Calculated properties

HSE06 predicts that Zn substituting for Cu in Zr3NiCu2Al3 (P31m) (1 in 6) has a substitutional energy of -0.18 eV.